Computed values

According to DFT-r2SCAN, intermetallic Ti4CuAl3 (space group P3m1, #156) has a calculated band gap of 0.00 eV.
According to TM, intermetallic RhCu (space group P4/nmm, #129) has a DOS near EF (about ±0.2 eV) of 0.996 states/eV per atom and a ⟨vF⟩ of 2.908 10⁵ m/s.
At the DFT (LDA) level, RaP2O6 (space group P-31m, #162) (remark: doubtful) shows a directionally averaged hole effective mass (harmonic mean) of 2.861 mₑ.
According to PET-MAD-S 1.6 (machine-learned potential), intermetallic Au5Cu (space group P4/mmm, #123) has an E_form of -0.02 eV atom⁻¹.
At the DFT-HSE06 level, KAg2YCl6 (space group R-3) shows a calculated band gap of 4.75 eV.
According to DFT-PBEsol, MgS2 (space group Pa-3) (+1% biaxial strain in the (001) plane) has a strain energy Es of 1.516 meV/atom and a mean in-plane stress σ∥ (positive = tensile) of 1.307 GPa.
According to DFT-r2SCAN, TiPtSi (space group F-43m) has an E_form of -1.06 eV atom⁻¹.
According to DFT-r2SCAN, SrIn2S2Se2 (space group Cccm, #66) has a softest optical mode frequency at q = 0 (negative if unstable) of 49.69 cm^-1, an average lattice thermal conductivity at 300 K of 1.923 W/m-K and an orientation-averaged phonon thermal conductivity at 300 K for isotopically pure material of 1.938 W/m-K.